DFT results

compound  system  method  result
the product complex of the gas-phase protolysis Hf(N(CH3)2)3Cp + HI → Hf(N(CH3)2)2CpI + HN(CH3)2  singlet  ωB97X-D3(BJ)  hafnium–nitrogen distance for the bond that the reaction cleaves 2.52 Å; Mayer bond order of the reaction's scissile Hf–N bond 0.32; hydrogen–iodine distance for the bond that the reaction cleaves 2.78 Å; Mayer bond order of the reaction's scissile H–I bond 0.03; Hf-I bond distance (bond that forms during the reaction) 2.86 Å; Mayer bond order of the Hf–I bond formed in the reaction 0.81
first transition state in the aqueous cleavage of the Hf-N bond of HfF3-NH2 (a cluster model of the oxidised surface of a nitride of Hf) by HF with H3O⁺  3 further explicit waters, etchant at 1 mol/L, its parts already together, a path on which the metal first binds the new group; at this point: Hf-F forms and H transfer  B3LYP-D4/C-PCM  Hf(central)–N(leaving) bond length 2.321 Å; absolute value of the imaginary frequency 88 cm⁻¹; length of the forming Hf–F bond 2.754 Å; entering group–reaction centre–leaving group angle 70 degrees
gas-phase protolysis Hf(N(CH3)2)3Cp + N2H4 → Hf(N(CH3)2)2(NH2NH)Cp + HN(CH3)2  -  ωB97X-D3(BJ)  distance between the newly bonded Hf and N atoms in the first product 2.05 Å; MBO(Hf–N) for the new bond in the first product 1.30; first product's Hirshfeld charge on hafnium 0.60 e; length of the new hydrogen–nitrogen bond in the second reaction product 1.01 Å; BO_Mayer(H–N) of the new bond in product 2 0.98
second intermediate in the aqueous cleavage of the Hf-N bond of HfF3-NH2 (a cluster model of the oxidised surface of a nitride of Hf) by HF2⁻  3 further explicit waters, etchant at 1 mol/L, a path on which the metal first binds the new group; at this point: with the bond whole and a new group other than water on the metal  B3LYP-D4/C-PCM  Hf(central)–N(leaving) bond length 2.359 Å
reactant complex of the gas-phase reaction Hf(N(CH3)2)4 + C6H5OH → Hf(OC6H5)(N(CH3)2)3 + HN(CH3)2  singlet; second reactant: a molecular model of a phenolic hydroxyl; surface modeled: an oxidised carbon mask, or a resist  ωB97X-D3(BJ)  hafnium–nitrogen distance for the bond that the reaction cleaves 2.11 Å; Mayer bond order of the reaction's scissile Hf–N bond 0.81; hydrogen–oxygen distance for the bond that the reaction cleaves 1.00 Å; Mayer bond order of the reaction's scissile H–O bond 0.88; Hf-O bond distance (bond that forms during the reaction) 3.46 Å; Mayer bond order of the Hf–O bond formed in the reaction 0.08